wurtzite AlN with Si on 2.08% of the cation sites and C on 2.08% of the anion sites (stress-free, one quasi-random Al47SiCN47 cell) was studied in DFT-HSE06 (remark: the same calculation in r2SCAN+rVV10 missed its lab check), where its electromechanical coupling coefficient k_t² equals 7.0 %.
Within r2SCAN+rVV10, wurtzite AlN with Be on 12.5% of the cation sites and Hf on 12.5% of the cation sites (stress-free, one quasi-random Al36Be6Hf6N48 cell) (remark: this method missed its lab check; linear only in small fields) is found to have an electromechanical coupling coefficient k_t² of 12.1 %.
Mg and Ti co-doped wurtzite GaN (12.5% and 12.5% of cation sites, respectively) (stress-free, Ga36Mg6Ti6N48 SQS supercell, one configuration) was studied in DFT-PBEsol (remark: not checked against measurements), where its electromechanical coupling coefficient k_t² equals 3.4 %.
wurtzite ZnS containing 25 at.% cadmium relative to total cations (stress-free, Zn36Cd12S48 SQS supercell, one configuration) was studied in DFT-PBEsol (remark: not checked against measurements), where its electromechanical coupling coefficient k_t² equals 0.6 %.
wurtzite GaN containing 16.7 at.% scandium relative to total cations (stress-free, Ga40Sc8N48 SQS supercell, one configuration) was studied in DFT (LDA) (remark: not checked against measurements), where its electromechanical coupling coefficient k_t² equals 4.5 %.
wurtzite AlN with In on 50% of the cation sites (stress-free, one quasi-random Al24In24N48 cell) was studied in DFT (LDA) (remark: the same calculation in r2SCAN+rVV10 missed its lab check), where its electromechanical coupling coefficient k_t² equals 5.4 %.
Within r2SCAN+rVV10, wurtzite Al0.75Sc0.25N with P on 2.08% of the anion sites (stress-free, one quasi-random Al36Sc12PN47 cell) (remark: this method missed its lab check) is found to have an electromechanical coupling coefficient k_t² of 15.1 %.
wurtzite Al0.67Sc0.33N containing 16.7 at.% boron relative to total cations ((0001) film, -1% epitaxial strain, one Al24Sc16B8N48 SQS supercell) was studied in DFT-r2SCAN (remark: the same calculation in r2SCAN+rVV10 missed its lab check), where its electromechanical coupling coefficient k_t² equals 11.1 %.
Mg and Ti co-doped wurtzite Al0.67Sc0.33N (2.08% and 2.08% of cation sites, respectively) (stress-free, Al30Sc16TiMgN48 SQS supercell, one configuration) was studied in DFT (LDA) (remark: the same calculation in r2SCAN+rVV10 missed its lab check), where its electromechanical coupling coefficient k_t² equals 29.3 %.
Within DFT (LDA), hexagonal wurtzite Al0.75Sc0.25N with 4.17% anion-site P doping (stress-free, Al36Sc12P2N46 SQS supercell, one configuration) (remark: the same calculation in r2SCAN+rVV10 missed its lab check) is found to have an electromechanical coupling coefficient k_t² of 14.8 %.
Within DFT-HSE06, wurtzite Al0.75Sc0.25N co-doped with 4.17% C and 4.17% O on the anion sublattice (stress-free, Al36Sc12C2N44O2 SQS supercell, one configuration) (remark: the same calculation in r2SCAN+rVV10 missed its lab check) is found to have an electromechanical coupling coefficient k_t² of 18.0 %.
Zn and Ti co-doped wurtzite Al0.67Sc0.33N (2.08% and 2.08% of cation sites, respectively) (stress-free, Al30Sc16TiZnN48 SQS supercell, one configuration) was studied in r2SCAN+rVV10 (remark: this method missed its lab check), where its electromechanical coupling coefficient k_t² equals 22.6 %.
Within r2SCAN+rVV10, Zn and Zr co-doped wurtzite GaN (12.5% and 12.5% of cation sites, respectively) (stress-free, Ga36Zn6Zr6N48 SQS supercell, one configuration) (remark: not checked against measurements) is found to have an electromechanical coupling coefficient k_t² of 7.3 %.
wurtzite ZnO containing 41.7 at.% magnesium relative to total cations (stress-free, Zn28Mg20O48 SQS supercell, one configuration) was studied in DFT (LDA) (remark: not checked against measurements), where its electromechanical coupling coefficient k_t² equals 13.6 %.
Within DFT-r2SCAN, wurtzite GaN containing 8.33 at.% yttrium relative to total cations ((0001) film, 0% epitaxial strain, one Ga44Y4N48 SQS supercell) (remark: not checked against measurements) is found to have an electromechanical coupling coefficient k_t² of 3.2 %.
wurtzite AlN containing 25 at.% dysprosium relative to total cations (stress-free, Al36Dy12N48 SQS supercell, one configuration) was studied in r2SCAN+rVV10 (remark: this method missed its lab check), where its electromechanical coupling coefficient k_t² equals 10.3 %.